Relaxed structures from a DFT study of SiI3OC(CH3)(CHC(CH3)(O)) adsorbed on Ni/Si-terminated NiSi(010) (axes b < a < c)

They can include metastable forms and reference structures, such as a clean host or a free molecule. Learned potentials proposed many of the starting structures, and made any amorphous part.

A slab (C5H7I3Ni60O2Si61), relaxed in rev-vdW-DF2 with the first 48 atoms held:
138
Lattice="15.2252 0 0 -4.7476 11.3801 0 0 0 25" pbc="T T F"
Ni 6.304 1.151 6
Ni 13.917 1.151 6
Ni 0.941 2.584 6
Ni 8.554 2.584 6
Si 3.21 2.788 6
Si 10.822 2.788 6
Si -1.292 3.429 6
Si 6.32 3.429 6
Ni 2.184 4.944 6
Ni 9.797 4.944 6
Ni 4.434 6.378 6
Ni 12.046 6.378 6
Si -0.91 6.582 6
Si 6.702 6.582 6
Si 2.2 7.222 6
Si 9.813 7.222 6
Ni -1.936 8.738 6
Ni 5.677 8.738 6
Ni 0.314 10.171 6
Ni 7.926 10.171 6
Si 2.582 10.375 6
Si 10.195 10.375 6
Si -1.92 11.015 6
Si 5.693 11.015 6
Si 4.785 0.365 7.682
Si 12.397 0.365 7.682
Si 0.283 1.005 7.682
Si 7.895 1.005 7.682
Ni 2.552 1.209 7.682
Ni 10.164 1.209 7.682
Ni 4.801 2.643 7.682
Ni 12.414 2.643 7.682
Si 0.665 4.158 7.682
Si 8.277 4.158 7.682
Si 3.775 4.798 7.682
Si 11.388 4.798 7.682
Ni -1.569 5.003 7.682
Ni 6.044 5.003 7.682
Ni 0.681 6.436 7.682
Ni 8.294 6.436 7.682
Si 4.157 7.952 7.682
Si 11.77 7.952 7.682
Si -0.345 8.592 7.682
Si 7.268 8.592 7.682
Ni 1.924 8.796 7.682
Ni 9.537 8.796 7.682
Ni -3.439 10.229 7.682
Ni 4.174 10.229 7.682
Ni 6.28 1.173 9.347
Ni 0.964 2.567 9.342
Ni 8.518 2.601 9.349
Si 10.786 2.825 9.297
Si -1.252 3.392 9.312
Si -0.955 6.604 9.314
Si 2.243 7.197 9.334
Si 2.561 10.393 9.331
Si 5.71 10.944 9.296
Ni 13.927 1.112 9.383
Si 3.232 2.793 9.368
Si 6.295 3.469 9.4
Ni 2.205 4.927 9.369
Ni 9.771 4.953 9.359
Ni 4.452 6.363 9.372
Ni 12.01 6.39 9.41
Si 6.715 6.554 9.386
Si 9.793 7.217 9.352
Ni -1.965 8.739 9.367
Ni 5.68 8.685 9.388
Ni 7.929 10.129 9.354
Ni 0.299 10.176 9.357
Si 10.204 10.374 9.356
Si -1.934 11.008 9.358
Ni 10.163 1.198 10.846
Ni 12.411 2.625 10.912
Ni 0.66 6.425 10.93
Si 12.36 0.337 11.002
Si 7.9 0.987 10.986
Ni 2.569 1.199 11.033
Si 0.657 4.153 11.01
Si 11.424 4.723 10.996
Ni -1.541 4.974 10.962
Si -0.323 8.575 11.005
Ni 1.938 8.78 10.97
Ni 9.534 8.793 11.006
Ni 4.158 10.243 10.993
Si 4.79 0.389 11.053
Si 0.315 1.021 11.063
Ni 4.788 2.677 11.086
Si 8.301 4.186 11.066
Si 3.822 4.859 11.103
Ni 8.286 6.471 11.092
Si 4.165 7.944 11.091
Si 11.721 7.992 11.104
Si 7.252 8.602 11.13
Ni -3.472 10.254 11.088
Ni 6.098 5.024 11.186
Ni 13.843 1.161 12.488
Ni 8.62 2.491 12.513
Ni 12.045 6.292 12.493
Ni 6.32 1.094 12.576
Ni 0.874 2.594 12.592
Ni 9.875 4.799 12.565
Ni 2.122 4.942 12.557
Si -0.926 6.623 12.616
Si 2.159 7.207 12.604
Ni -1.91 8.684 12.557
Ni 0.322 10.118 12.55
Si 2.558 10.433 12.616
Si -1.809 10.946 12.648
Si 5.774 11.102 12.579
Si 10.893 2.697 12.657
Si 3.115 2.854 12.667
Si 6.472 3.317 12.663
Si -1.278 3.417 12.652
Si 9.878 7.106 12.7
Ni 5.575 8.805 12.655
Ni 7.873 10.154 12.681
Si 10.094 10.45 12.698
Ni 4.369 6.414 12.755
Si 6.693 6.771 12.812
O 10.338 9.729 14.182
C 9.007 7.77 14.311
C 8.91 9.3 14.273
H 8.921 5.006 14.356
C 7.758 6.875 14.506
C 8.202 5.513 15.039
H 7.357 4.822 15.17
I 4.246 5.338 15.222
H 9.698 7.549 15.155
I 4.142 9.304 15.294
H 8.562 11.076 15.433
C 8.341 10.001 15.495
O 6.957 7.457 15.587
H 7.258 9.871 15.592
H 8.718 5.647 16.005
Si 5.451 7.345 16.157
H 8.827 9.602 16.406
I 5.555 7.318 18.606

A slab (C5H7I3Ni60O2Si61), relaxed in rev-vdW-DF2 with the first 48 atoms held:
138
Lattice="15.2252 0 0 -4.7476 11.3801 0 0 0 25" pbc="T T F"
Ni 6.304 1.151 6
Ni 13.917 1.151 6
Ni 0.941 2.584 6
Ni 8.554 2.584 6
Si 3.21 2.788 6
Si 10.822 2.788 6
Si -1.292 3.429 6
Si 6.32 3.429 6
Ni 2.184 4.944 6
Ni 9.797 4.944 6
Ni 4.434 6.378 6
Ni 12.046 6.378 6
Si -0.91 6.582 6
Si 6.702 6.582 6
Si 2.2 7.222 6
Si 9.813 7.222 6
Ni -1.936 8.738 6
Ni 5.677 8.738 6
Ni 0.314 10.171 6
Ni 7.926 10.171 6
Si 2.582 10.375 6
Si 10.195 10.375 6
Si -1.92 11.015 6
Si 5.693 11.015 6
Si 4.785 0.365 7.682
Si 12.397 0.365 7.682
Si 0.283 1.005 7.682
Si 7.895 1.005 7.682
Ni 2.552 1.209 7.682
Ni 10.164 1.209 7.682
Ni 4.801 2.643 7.682
Ni 12.414 2.643 7.682
Si 0.665 4.158 7.682
Si 8.277 4.158 7.682
Si 3.775 4.798 7.682
Si 11.388 4.798 7.682
Ni -1.569 5.003 7.682
Ni 6.044 5.003 7.682
Ni 0.681 6.436 7.682
Ni 8.294 6.436 7.682
Si 4.157 7.952 7.682
Si 11.77 7.952 7.682
Si -0.345 8.592 7.682
Si 7.268 8.592 7.682
Ni 1.924 8.796 7.682
Ni 9.537 8.796 7.682
Ni -3.439 10.229 7.682
Ni 4.174 10.229 7.682
Si 3.107 2.866 9.245
Si 6.423 3.316 9.224
Si 6.573 6.694 9.2
Si 9.935 7.108 9.214
Si 10.113 10.483 9.232
Ni 12.103 6.322 9.347
Si -1.826 10.918 9.254
Ni 6.358 1.068 9.392
Ni 13.851 1.188 9.377
Ni 8.608 2.516 9.375
Ni 0.862 2.603 9.393
Si 10.891 2.728 9.419
Si -1.349 3.449 9.385
Ni 9.85 4.845 9.424
Ni 2.112 4.978 9.375
Ni 4.34 6.416 9.36
Si -0.847 6.535 9.401
Si 2.125 7.262 9.418
Ni -1.888 8.65 9.424
Ni 5.593 8.792 9.393
Ni 0.36 10.105 9.393
Ni 7.856 10.224 9.368
Si 2.634 10.307 9.427
Si 5.635 11.068 9.414
Ni 8.255 6.446 10.636
Ni 9.563 8.787 10.65
Ni 4.784 2.655 10.734
Ni 6.039 4.99 10.666
Ni 2.559 1.183 10.756
Ni -3.459 10.231 10.763
Si 3.799 4.744 10.945
Si 7.326 8.53 10.911
Si 4.727 0.396 10.963
Si 0.284 0.94 10.993
Si 8.153 4.158 10.966
Si 11.679 7.935 11.002
Ni -1.522 4.965 11.089
Si 12.516 0.388 11.185
Si 7.908 1.138 11.219
Ni 10.214 1.163 11.205
Ni 12.387 2.712 11.244
Si 0.72 4.135 11.161
Si 11.442 5.054 11.219
Ni 0.638 6.421 11.218
Si 4.212 7.919 11.178
Si -0.35 8.576 11.199
Ni 1.942 8.726 11.233
Ni 4.118 10.24 11.229
Si 10.445 3.152 12.401
Ni 1.134 2.355 12.531
Ni 9.457 5.251 12.451
Ni -2.161 8.851 12.528
Ni 8.227 9.879 12.525
Ni 6.044 1.385 12.558
Si 3.451 2.63 12.636
Si 6.062 3.745 12.624
Ni 2.36 4.697 12.623
Ni 4.713 6.082 12.559
Si 7.03 6.42 12.608
Si 9.527 7.604 12.615
Ni 5.886 8.471 12.588
Ni 0.077 10.288 12.603
Si 2.283 10.623 12.631
Si 5.979 10.699 12.586
Si -2.067 11.199 12.627
Ni 14.063 1.019 12.746
Si -1.237 6.646 12.718
Si 2.482 6.923 12.673
Si 10.494 10.343 12.684
Ni 8.253 2.825 12.808
Si -1.045 3.34 12.773
Ni 11.643 6.632 12.866
O -1.137 4.227 14.195
C -1.236 5.631 14.434
C 12.596 6.055 14.864
O 11.48 3.943 14.966
I 12.654 0.812 15.108
C 11.479 5.313 15.149
H 0.813 5.764 15.096
H 9.342 5.531 15.225
H -2.68 7.092 15.212
I 8.661 2 15.335
C -0.191 6.02 15.47
H -0.22 7.101 15.673
C 10.237 5.865 15.775
H 10.253 6.962 15.779
Si 11.087 2.639 15.9
H -0.367 5.473 16.411
H 10.148 5.506 16.814
I 11.372 3.11 18.315

A slab (C5H7I3Ni60O2Si61), relaxed in rev-vdW-DF2 with the first 48 atoms held:
138
Lattice="15.2252 0 0 -4.7476 11.3801 0 0 0 25" pbc="T T F"
Ni 6.304 1.151 6
Ni 13.917 1.151 6
Ni 0.941 2.584 6
Ni 8.554 2.584 6
Si 3.21 2.788 6
Si 10.822 2.788 6
Si -1.292 3.429 6
Si 6.32 3.429 6
Ni 2.184 4.944 6
Ni 9.797 4.944 6
Ni 4.434 6.378 6
Ni 12.046 6.378 6
Si -0.91 6.582 6
Si 6.702 6.582 6
Si 2.2 7.222 6
Si 9.813 7.222 6
Ni -1.936 8.738 6
Ni 5.677 8.738 6
Ni 0.314 10.171 6
Ni 7.926 10.171 6
Si 2.582 10.375 6
Si 10.195 10.375 6
Si -1.92 11.015 6
Si 5.693 11.015 6
Si 4.785 0.365 7.682
Si 12.397 0.365 7.682
Si 0.283 1.005 7.682
Si 7.895 1.005 7.682
Ni 2.552 1.209 7.682
Ni 10.164 1.209 7.682
Ni 4.801 2.643 7.682
Ni 12.414 2.643 7.682
Si 0.665 4.158 7.682
Si 8.277 4.158 7.682
Si 3.775 4.798 7.682
Si 11.388 4.798 7.682
Ni -1.569 5.003 7.682
Ni 6.044 5.003 7.682
Ni 0.681 6.436 7.682
Ni 8.294 6.436 7.682
Si 4.157 7.952 7.682
Si 11.77 7.952 7.682
Si -0.345 8.592 7.682
Si 7.268 8.592 7.682
Ni 1.924 8.796 7.682
Ni 9.537 8.796 7.682
Ni -3.439 10.229 7.682
Ni 4.174 10.229 7.682
Si 6.41 3.343 9.248
Si 3.121 2.83 9.255
Ni 4.399 6.399 9.347
Si 6.673 6.673 9.29
Si 9.844 7.208 9.328
Si 10.1 10.399 9.304
Si -1.868 10.96 9.279
Ni 6.328 1.085 9.379
Ni 13.865 1.153 9.368
Ni 8.592 2.53 9.38
Ni 0.875 2.597 9.37
Si 10.849 2.744 9.398
Si -1.335 3.437 9.383
Ni 9.825 4.922 9.366
Ni 2.134 4.979 9.36
Ni 12.077 6.362 9.354
Si -0.856 6.559 9.415
Si 2.163 7.251 9.388
Ni -1.907 8.692 9.368
Ni 5.646 8.765 9.377
Ni 0.334 10.13 9.358
Ni 7.858 10.186 9.415
Si 2.601 10.345 9.364
Si 5.667 11.045 9.395
Ni 6.068 4.988 10.749
Ni 4.789 2.635 10.774
Ni -3.462 10.245 10.827
Ni 2.535 1.194 10.853
Si 3.807 4.703 10.909
Ni 8.287 6.471 10.916
Si 4.709 0.377 10.963
Si 0.254 0.995 11.028
Si 8.224 4.2 10.961
Si 11.743 7.974 10.997
Ni 9.51 8.793 11
Si 7.884 0.979 11.129
Ni 12.41 2.63 11.122
Si 0.72 4.206 11.087
Si 11.424 4.836 11.072
Ni -1.526 5.002 11.107
Si 4.198 7.948 11.069
Si -0.301 8.647 11.115
Si 7.211 8.602 11.123
Ni 1.988 8.799 11.108
Ni 4.147 10.246 11.087
Si 12.403 0.338 11.213
Ni 10.163 1.148 11.168
Ni 0.696 6.5 11.232
Ni 4.574 6.105 12.447
Ni 6.115 1.259 12.496
Ni 1.089 2.496 12.521
Si 10.624 2.946 12.548
Ni 9.679 4.994 12.521
Ni -2.05 8.848 12.536
Si 3.402 2.739 12.644
Ni 8.364 2.676 12.55
Si -1.062 3.309 12.597
Si 6.187 3.577 12.59
Ni 2.324 4.796 12.571
Ni 11.977 6.421 12.587
Si 6.758 6.525 12.595
Si 9.856 7.242 12.649
Ni 0.185 10.286 12.598
Si 10.299 10.381 12.58
Si -1.044 6.767 12.706
Si 2.488 7.065 12.698
Ni 7.928 10.072 12.743
Si -1.977 11.146 12.65
Ni 13.997 1.044 12.757
Ni 5.513 8.528 12.79
Si 2.457 10.537 12.793
Si 5.699 10.835 12.819
O 2.692 8.033 14.042
C 3.98 8.702 14.25
H 8.242 1.558 14.291
C 3.573 10.177 14.392
C 4.741 11.158 14.536
C 9.011 1.149 14.983
H 9.836 1.868 15.075
I 8.492 8.945 15.205
I 13.057 1.536 15.269
H 4.51 6.927 15.34
H 2.899 10.277 15.273
C 4.569 8.017 15.479
H 5.614 8.28 15.666
O 5.586 10.7 15.66
H 8.517 1.058 15.965
Si 7.118 10.85 16.148
H 3.977 8.284 16.376
I 7.09 10.855 18.606

A slab (C5H7I3Ni60O2Si61), relaxed in rev-vdW-DF2 with the first 48 atoms held:
138
Lattice="15.2252 0 0 -4.7476 11.3801 0 0 0 25" pbc="T T F"
Ni 6.304 1.151 6
Ni 13.917 1.151 6
Ni 0.941 2.584 6
Ni 8.554 2.584 6
Si 3.21 2.788 6
Si 10.822 2.788 6
Si -1.292 3.429 6
Si 6.32 3.429 6
Ni 2.184 4.944 6
Ni 9.797 4.944 6
Ni 4.434 6.378 6
Ni 12.046 6.378 6
Si -0.91 6.582 6
Si 6.702 6.582 6
Si 2.2 7.222 6
Si 9.813 7.222 6
Ni -1.936 8.738 6
Ni 5.677 8.738 6
Ni 0.314 10.171 6
Ni 7.926 10.171 6
Si 2.582 10.375 6
Si 10.195 10.375 6
Si -1.92 11.015 6
Si 5.693 11.015 6
Si 4.785 0.365 7.682
Si 12.397 0.365 7.682
Si 0.283 1.005 7.682
Si 7.895 1.005 7.682
Ni 2.552 1.209 7.682
Ni 10.164 1.209 7.682
Ni 4.801 2.643 7.682
Ni 12.414 2.643 7.682
Si 0.665 4.158 7.682
Si 8.277 4.158 7.682
Si 3.775 4.798 7.682
Si 11.388 4.798 7.682
Ni -1.569 5.003 7.682
Ni 6.044 5.003 7.682
Ni 0.681 6.436 7.682
Ni 8.294 6.436 7.682
Si 4.157 7.952 7.682
Si 11.77 7.952 7.682
Si -0.345 8.592 7.682
Si 7.268 8.592 7.682
Ni 1.924 8.796 7.682
Ni 9.537 8.796 7.682
Ni -3.439 10.229 7.682
Ni 4.174 10.229 7.682
Si 10.709 2.895 9.222
Si -1.177 3.316 9.214
Si -1.048 6.69 9.196
Si 2.341 7.081 9.19
Si 2.455 10.508 9.196
Si 5.816 10.898 9.221
Ni 13.972 1.06 9.377
Ni 6.217 1.201 9.399
Ni 0.997 2.51 9.38
Ni 8.463 2.625 9.392
Si 3.269 2.719 9.42
Si 6.254 3.471 9.397
Ni 2.261 4.84 9.418
Ni 9.719 4.993 9.373
Ni 4.495 6.285 9.403
Ni 11.942 6.421 9.368
Si 6.758 6.506 9.406
Si 9.73 7.281 9.432
Ni 5.734 8.631 9.42
Ni -2.034 8.794 9.391
Ni 7.991 10.098 9.385
Ni 0.204 10.235 9.388
Si -2.011 11.079 9.439
Si 10.273 10.297 9.455
Ni 0.658 6.443 10.621
Ni 1.93 8.777 10.566
Ni 4.142 10.229 10.645
Ni 10.175 1.19 10.668
Ni 12.4 2.664 10.682
Ni -1.559 4.987 10.664
Si 12.329 0.407 10.935
Si 0.597 4.191 10.92
Si 11.417 4.739 10.942
Si -0.308 8.509 10.884
Si 7.927 0.915 10.958
Si 4.038 7.953 10.97
Si 4.82 0.344 11.219
Si 0.285 1.075 11.189
Ni 2.587 1.181 11.239
Ni 4.759 2.662 11.201
Si 8.409 4.156 11.202
Ni 6.085 4.925 11.19
Ni 8.237 6.45 11.2
Si 11.822 7.929 11.191
Si 7.268 8.679 11.219
Si 3.776 4.929 11.313
Ni 9.559 8.738 11.272
Ni -3.487 10.249 11.312
Ni 13.625 1.411 12.535
Ni 8.854 2.274 12.543
Si 6.633 3.075 12.549
Ni 1.841 5.205 12.521
Ni 12.321 6.097 12.537
Si 6.26 6.824 12.53
Si 1.836 7.573 12.527
Ni 5.353 9.015 12.503
Ni 0.616 9.81 12.48
Si 11.179 2.633 12.649
Ni 0.718 2.777 12.605
Si -1.423 3.743 12.62
Si -0.578 6.372 12.618
Ni -1.709 8.439 12.587
Si 2.925 10.192 12.615
Ni 7.644 10.382 12.644
Si 5.504 11.349 12.634
Ni 6.486 0.85 12.668
Ni 10.036 4.676 12.677
Si 10.092 6.917 12.708
Si 9.874 10.647 12.688
Si -1.666 10.708 12.735
Si 3.005 3.001 12.788
Ni 3.997 6.714 12.857
O 2.967 0.015 14.287
C 3.789 2.859 14.636
O 4.797 3.933 14.724
C 4.108 0.338 14.982
H 0.273 9.772 14.977
C 4.529 1.617 15.052
I 7.586 5.735 15.078
H 1.866 2.327 15.445
H 2.128 4.088 15.358
C 2.613 3.125 15.584
I 3.799 7.005 15.569
H 5.421 1.805 15.655
C 0.017 10.578 15.69
Si 5.287 5.017 15.829
H 0.932 10.898 16.206
H -0.685 10.146 16.423
H 2.935 3.107 16.637
I 5.398 4.218 18.163
